Computed values

HSE06 gives Li3VS4 in No. 215 a calculated minimum direct band gap of 3.26 eV.
PBE predicts that RaWO4 in I41/a has a calculated minimum direct band gap of 4.78 eV.
r2SCAN gives silver perrhenate (AgReO4) in No. 74 (nonmagnetic calculation) a calculated minimum direct band gap of 2.38 eV.
HSE06 gives Cs2LiInF6 in No. 166 a calculated minimum direct band gap of 7.71 eV.
r2SCAN predicts that MgHfN2 in No. 141 has a calculated minimum direct band gap of 1.19 eV.
HSE06 gives K2ZnO2 in No. 72 a calculated minimum direct band gap of 3.81 eV.
r2SCAN+D4 gives nitryl chloride (NO2Cl) in No. 36 a calculated minimum direct band gap of 3.75 eV.
HSE06 gives LaSeI in No. 166 a calculated minimum direct band gap of 3.49 eV.
HSE06 predicts that Tl3Bi2O4I3 in No. 123 has a calculated minimum direct band gap of 2.25 eV.
HSE06 gives MgTeS3O12 in R3 a calculated minimum direct band gap of 4.99 eV.
HSE06 gives KCuSe in No. 194 a calculated minimum direct band gap of 1.41 eV.
HSE06 predicts that Pb2Au4SeS3 in No. 4 has a calculated minimum direct band gap of 1.62 eV.
HSE06 gives NaLaTiO4 in No. 129 a calculated minimum direct band gap of 4.37 eV.
r2SCAN gives LaF3 in P-3c1 a calculated minimum direct band gap of 7.06 eV. Measurements on it find a band gap of 10.0 eV (approximate).
r2SCAN predicts that Sr2AuSb in No. 225 has a calculated minimum direct band gap of 1.05 eV.
HSE06 predicts that LuGaWO6 in No. 149 has a calculated minimum direct band gap of 4.52 eV and a ρ of 8.16 g cm⁻³.
HSE06 predicts that InSe in C2/m has a calculated minimum direct band gap of 1.79 eV. In the lab, InSe (layered) shows a smallest direct gap of 1.42 eV (optical).
r2SCAN+U+rVV10 gives MnCrB2O5 in No. 2 a calculated minimum direct band gap of 2.57 eV.
HSEsol predicts that NaTaSe2 in No. 194 has a calculated minimum direct band gap of 1.73 eV, a calculated electronic band gap Eg with SOC included of 0.85 eV, a ρ of 7.68 g cm⁻³ and an energy relative to competing phases of -23 meV/atom.
HSE06 predicts that Y3O3ICl2 in No. 12 has a calculated minimum direct band gap of 5.62 eV.
HSE06 gives potassium tetrafluoroiodate (KIF4) in No. 140 a calculated minimum direct band gap of 4.51 eV.
HSE06 gives Sr2ScTaN4 in P2/m a calculated minimum direct band gap of 0.63 eV, a ρ of 6.97 g cm⁻³ and an energy relative to competing phases of 180 meV/atom.
HSE06 predicts that Ca2Lu2O5 in No. 63 has a calculated minimum direct band gap of 5.27 eV.
HSE06 gives BaLaMgTaO6 in No. 216 a calculated minimum direct band gap of 5.11 eV, a ρ of 7.39 g cm⁻³ and an energy relative to competing phases of 69 meV/atom.